DFT results

With r2SCAN+rVV10, we obtain for the reaction B-O + H2O → B-OH + H-O of one molecule with one B-O bond in BPSG (Si28B6P4O75 model, Si:B:P = 14:3:2) (at one 1.36 Å bond picked for a low product, with the attacked B bonded to 3 O, and the leaving O to 1 B and 1 Si at an angle of 149° to the bond, in the product) (remark: the glass is a bond-switching model; other bonds change too) a B(attacked)–O(leaving) distance of 3.33 Å, an interatomic distance from the attacked B center to the O of the reacting molecule of 1.35 Å, an interatomic distance between the reacting molecule's O and the migrating H of 4.10 Å and a distance between the leaving-group oxygen and the transferring hydrogen of 0.98 Å.